DFT results

* C$_{12}$H$_{4}$F$_{4}$Cl$_{2}$O$_{2}$ [P$\bar{1}$, no. 2]: PET-OMat-S+D3(BJ) (machine-learned potential) (remark: doubtful: it relaxed to a cell whose proportions differ from the given one's by over 8%) min. optical phonon freq. at Γ (imag. as negative) 44.34 cm^-1